DFT results

Task: estimate the AM05 result for SnGeC₂ (Cmmm).
Answer: excess enthalpy over a mechanical mixture of P42/mnm GeC and P42/mnm SnC 38.21 meV/atom

Q: What does BEEF-vdW give for PtTeSe (P2/m)?
A: The DOS within ~0.4 eV of EF is 0.354 states/eV per atom.